{"formula": "amorphous SiO2 with 4.1 OH per nm²", "case": "reaction O-H* + Ru(EtCp)2 → O-Ru(EtCp)* + EtCpH (Ru(EtCp)2 = bis(ethylcyclopentadienyl)ruthenium) at a full inhibitor layer of butanoic acid (bound by nPrCOOH + OH* → C4H7O2* + H2O; 3.4 per nm²), 1.45 nm² cell, gas at 10 Pa", "xc": "transition-state theory on ωB97M-V//r2SCAN+rVV10", "remark": "not checked against measurements; a higher saddle may lie on the way; one patch of a glass that a learned potential made; the slab has a lower form; with estimated vibrations", "Arrhenius activation energy for reaction from the adsorbed state (250 °C) [eV]": 4.18, "log10(k/s⁻¹) from the adsorbed state at 250 °C": -29.2, "decadic logarithm of the reverse reaction rate constant, k in s⁻¹, at 250 °C": -0.5, "log10 of the fraction of impinging molecules that react at 250 °C": -39.0}